Calculated properties

Q: What does r2SCAN give for AlBa3 in No. 62?
A: The partial DOS of Ba 5d states at EF per eV and Ba atom is 0.29 and the partial DOS of Al 3p states at EF per eV and Al atom is 0.42.

Task: estimate the r2SCAN result for the 119Sn Mössbauer spectrum of CoSn4 in I41/acd.
Answer: isomer shift (IS) at the Sn site relative to CaSnO3 or SnO2 2.23 mm/s, Sn quadrupole splitting -1.19 mm/s, EFG Vzz (Sn) 13.5 ×10²¹ V/m² and asymmetry parameter of the electric field gradient at Sn 0.65

Q: What does r2SCAN give for InAu4 in No. 14?
A: The Au 5d PDOS per atom integrated over occupied states is 9.7, the gold 5d band centre (filled states only, Fermi level at zero) is -4.44 eV, the In 5s PDOS per atom integrated over occupied states is 1.5, the indium 5s band centre (filled states only, Fermi level at zero) is -5.51 eV, the In 5p PDOS per atom integrated over occupied states is 2.1 and the indium 5p band centre (filled states only, Fermi level at zero) is -3.83 eV.

Q: What does r2SCAN give for Pt4Pd3Mg2 in No. 12?
A: The DOS at EF is 0.70 per eV per atom.